Calculated properties

DFT (PBEsol) gives In3GaP2As2 (Fmm2) an energy of mixing from In2PAs and Ga2PAs in the P-4m2 structure of 6.706 meV/atom. HSEsol gives InGaPAs (I212121) (remark: doubtful: it includes the strain energy of another functional's geometry) an energy of mixing from In2PAs and Ga2PAs in the P-4m2 structure of 8.429 meV/atom.